Computed values

crystal & space group & system & functional & remark & result \\
\hline
C$_6$H$_9$BrN$_2$S$_2$ & C2/c & - & rVV10 & - & E$_f$ -0.11 eV per atom \\
CoIr3Ge2 & P-6m2 & - & r2SCAN & - & atomic volume 13.7 Å^3/atom \\
KLaHf2O6 & Amm2 & - & LDA & doubtful: it includes the strain energy of another functional's geometry & E$_f$ -3.61 eV per atom \\
pyrite-type GeN$_2$ & - & -2% strain applied along the [111] axis & r2SCAN & - & atomic volume 8.4 Å^3/atom \\
Cd$_5$S$_2$Se$_2$Te & P1 & - & HSE06 & - & calculated energy band gap 0.38 eV \\
BiAu$_5$Ba$_2$Sb$_2$ & P$\bar{4}$m2 & - & r2SCAN & - & volumetric mass density 10.15 g/cm3; average nearest-neighbor distance ⟨d$_{NN}$⟩ 2.935 Å; lattice parameter along the a axis 4.904 Å; cell length c 11.64 Å; average distance from the Bi site to its 4 nearest neighbors 3.054 Å \\
YLiCs$_2$I$_6$ & Fm$\bar{3}$m & - & PBEsol & - & atomic volume 41.0 Å^3/atom \\
Ruddlesden-Popper SnBa$_2$O$_4$ & I4/mmm & +2% strain applied along the [110] axis & r²SCANh & - & strong-absorption onset (α = 10 μm⁻¹) 5.072 eV; reflectance (589 nm) 10.59 %; n at 589 nm 1.964; k (589 nm) 0.000; n at 193 nm 2.425; k (193 nm) 0.442 \\
Bi$_2$SbSe$_4$ & Imma & - & HSE06 & - & lowest optical phonon frequency at Γ (imaginary shown as negative) -104.6 cm^-1 \\
Ni3InSnS2 & R-3m & - & PBEsol+DMFT & - & maximum long-time d-shell magnetic moment in the paramagnetic phase 0.051 μB; largest instantaneous d-electron local moment 0.982 μB; quasiparticle mass renormalisation 1.213 \\
GaSbO$_4$ & C2/m & +2.25% shear deformation between [010] and [001] & HSE12 & - & calculated energy band gap 3.73 eV \\
BiNiAu$_6$ & P4/mmm & - & OFR2 & - & atomic volume 17.8 Å^3/atom \\